First-principles data

Within r2SCAN+rVV10 with HSE06 band edges, F-43m InSb(110) on Fd-3m Ge(110) is found to have an E_v(film) - E_v(substrate) of -0.40 eV and an E_c(film) - E_c(substrate) of -0.98 eV. In the lab, the interface of Ge with InSb shows a valence band offset of 0 eV (in size) and a conduction band offset of 0.5 eV (in size, (110) face, amorphous Ge overlayer, photoemission).

Within r2SCAN+rVV10, C2/m TaAs2(100) on F-43m SiC(110) (remark: this method failed a lab check: work of separation) is found to have a work of separation W_sep of 2.32 J m-2.

P42/nmc HfO2(101) on Fm-3m Pt(111), which rearranged was studied in r2SCAN+rVV10 (remark: an idealized interface; this method failed its lab check), where its reciprocal of the frozen-ion interface capacitance per unit area equals 0.2 m²/F and its added EOT (electronic response only) equals 0.1 Å.

TiAl(101) on MoN(10−11) (δ-MoN structure) was studied in r2SCAN+rVV10 (remark: this method failed its lab check), where its work of separation W_sep equals 3.80 J m-2, its adhesion energy W_ad (capped at twice the metal's surface energy) equals 3.80 J m-2 and its Young contact angle θ_Y equals 31 °.